Computed values

We ran DFT (r2SCAN) on InAu4Ni (P4/mmm) and found that its formation energy from the elements is 0.01 eV atom⁻¹. When HfAu5 (P-62m) is calculated with hybrid DFT (HSE06) (remark: without LO-TO splitting), the top zone-centre optical mode is 136 cm-1.